Simulation summary

According to DFT (r2SCAN), zirconium trialuminide in I4/mmm (D0_23, relaxed (001)[110] shear) has an interatomic distance of the Al-Al neighbours stretched most by the load at 0% strain in shear of 2.929 Å, an interatomic distance of the Al-Al neighbours stretched most by the load at 1.4% strain in shear of 2.945 Å, an interatomic distance of the Al-Al neighbours stretched most by the load at 3.5% strain in shear of 2.970 Å, an interatomic distance of the Al-Al neighbours stretched most by the load at 7% strain in shear of 3.017 Å, an interatomic distance of the Al-Al neighbours stretched most by the load at 10.5% strain in shear of 3.071 Å and an interatomic distance of the Al-Al neighbours stretched most by the load at 14% strain in shear of 3.130 Å.